Simulation summary

PBEsol ΔSCF on r2SCAN geometries gives a Hf_Al-Nᵢ pair in 2H-aluminum nitride (charge -2, atom: N with 5 Al at 1.94 to 2.05 Å, 1 Hf at 2.12 Å and 3 N at 2.28 to 2.31 Å, part of the defect) (remark: such values missed their lab check) a N 1s core-level shift relative to the perfect crystal of -2.89 eV. PBEsol ΔSCF on r2SCAN+rVV10 geometries gives an N atom (in C6H18N3Si; bonded to 2 C and Si, and to Ta of the surface; one of 2 alike) of reacted SiH(NMe2)3 (split into C6H18N3Si (on Ta) and H (on Ta)) on clean (110) surface of tantalum (θ = 0.81 nm⁻²) (remark: not checked against measurements; other products may be lower) a ΔBE(N 1s) vs. N bonded to 2 C and Si in SiH(NMe2)3(g) (adsorbate-free surface work function added) of 0.19 eV. HSE06 ΔSCF on r2SCAN geometries predicts that a Ca_Ga-Vac_N pair in hexagonal gallium nitride (charge +2, atom: N with 3 Ga at 1.90 Å and 1 Ca at 2.22 Å, 2.2 Å from the defect) (remark: such values missed their lab check) has a N 1s core-level shift relative to the perfect crystal of -0.25 eV. HSE06 ΔSCF on r2SCAN+rVV10 geometries predicts that an N atom (in C6H18N3Sn; bonded to 2 C and Sn, and to Si of the surface) of reacted Sn(NMe2)4 (split into C6H18N3Sn (on Ge and Si) and C2H6N (on Si)) on clean, dimerized Si₀.₅Ge₀.₅(100) with p(2x2) dimer buckling (θ = 0.82 nm⁻²) (remark: not checked against measurements; one random arrangement of the alloy; other products may be lower) has a N 1s core-level shift (CLS) referenced to N with 2 C and one Sn as bonded neighbors in the isolated Sn(NMe2)4 molecule of 0.85 eV. HSE06 ΔSCF on r2SCAN+rVV10 geometries gives an N atom (in C2H8NOSn; bonded to H, 2 C and Sn; donating an H bond to O) of the adsorbed product of the step (O)2Sn(NMe2)2* + H2O → (O)2Sn(NMe2)(OH)* + HNMe2 (earlier: Sn(NMe2)4 binds at O-H and loses NMe2 as HNMe2, then the grafted group loses NMe2 as HNMe2 to another O-H) on SnO₂(110) (rutile), hydroxylated, with 4.7 terminal OH/nm² and 4.7 bridging OH/nm² (θ = 0.78 nm⁻²) (remark: not checked against measurements; one NMe2 had taken a further hydrogen beforehand, which the equation doesn't show; the product may have lower forms) a N 1s core-level shift (CLS) referenced to N with 2 C and one Sn as bonded neighbors in the isolated Sn(NMe2)4 molecule of 2.28 eV. HSE06 ΔSCF on r2SCAN+rVV10 geometries gives an N atom (in C6H18N3Zr; bonded to 2 C and Zr, and to Zr of the surface) of the adsorbed product of the step O-H* + Zr(NMe2)4 → O-Zr(NMe2)3* + HNMe2 on monoclinic ZrO₂(001) hydroxylated to 7.5 bridged OH groups/nm² (θ = 0.93 nm⁻²) (remark: not checked against measurements; the product may have lower forms) a change in N 1s binding energy from that of N bonded to 2 C and Zr in tetrakis(dimethylamino)zirconium vapour of 0.03 eV. PBEsol ΔSCF on r2SCAN+rVV10 geometries predicts that an N atom (bonded to 2 C, and to Si of the surface) of intact adsorbed pyridine on Si(111)-2×2 with adatoms plus rest atoms, clean (θ = 0.65 nm⁻²) (remark: not checked against measurements; the real surface's full reconstruction is left out) has a N 1s CLS relative to N bonded to 2 C in gas-phase pyridine of -1.08 eV. HSE06 ΔSCF predicts that an N atom (bonded to 3 Si at 1.70 to 1.92 Å; 2.7 Å from the defect's centre; 1.0 Å into the amorphous Si3N4 from the interface) at an O vacancy (charge -1; spin moment 1 μB; 0.4 Å into the amorphous SiO2 from the interface) in a stack of SiO2 on Si3N4 (remark: atoms' shifts narrowly missed their lab check; one small model of the interface; the mean of any spin-split line; the carrier is trapped on other atoms nearby) has an EB − ⟨EB⟩ for N 1s (average taken inside the amorphous Si₃N₄ without the defect) of -0.90 eV. r2SCAN ΔSCF on r2SCAN+rVV10 geometries predicts that an N atom (in C6H18N3Sn; bonded to 2 C and Sn; one of 3 alike) of the adsorbed product of the step O-H* + Sn(NMe2)4 → O-Sn(NMe2)3* + HNMe2 on amorphous SiO₂ with a surface OH density of 4.1 nm⁻² (θ = 0.69 nm⁻²) (remark: not checked against measurements; one small patch, and a learned potential made the glass; the surface is metastable, as it has a lower form; the product may have lower forms) has a N 1s core-level shift (CLS) referenced to N with 2 C and one Sn as bonded neighbors in the isolated Sn(NMe2)4 molecule of 0.62 eV, a N 1s XPS binding energy shift due to initial-state effects, relative to N attached to 2 C and Sn in tetrakis(dimethylamino)tin (TDMASn) vapor of 1.30 eV and a ΔEFS, final-state part of the N 1s CLS referenced to N bound to 2 C and Sn in gaseous Sn(N(CH3)2)4 of -0.68 eV. r2SCAN ΔSCF on r2SCAN+rVV10 geometries predicts that an N atom (bonded to 3 C and Al) of intact adsorbed AlH3(NEtMe2) on hydroxylated α-Al₂O₃(0001) surface with 15.3 bridging OH groups per nm² (θ = 0.73 nm⁻²) (remark: not checked against measurements) has a core-level N 1s binding-energy shift (relative to N bonded to 3 C and Al in gaseous AlH3(NEtMe2)) of -1.61 eV, an initial-state part of the N 1s shift (relative to N bonded to 3 C and Al in gaseous AlH3(NEtMe2)) of -0.91 eV and a final-state (screening) part of the N 1s shift (relative to N bonded to 3 C and Al in gaseous AlH3(NEtMe2)) of -0.70 eV. PBEsol ΔSCF on HSE06 geometries predicts that an N atom (bonded to 3 Si at 1.71 to 1.80 Å; 0.0 Å from the defect's centre; 3.2 Å into the amorphous Si3N4 from the interface at the Ga face (0001) of GaN) at an N dangling bond (backed by two Si) (charge -1; 3.2 Å into the amorphous Si3N4 from the interface at the Ga face (0001) of GaN) in a stack of Si₃N₄/GaN stack with interfaces on the polar GaN faces (remark: atoms' shifts narrowly missed their lab check; one small model of the interface; the defect has rebonded away from its first site; includes this model's interface dipole) has a shift in the nitrogen 1s core-electron binding energy from its mean inside the pristine GaN of -0.70 eV, a N 1s core-level shift in the initial-state approximation, relative to the average for atoms inside the GaN in the absence of the defect of -1.56 eV and a N 1s CLS, final-state term (zero at the mean line inside defect-free GaN) of 0.86 eV.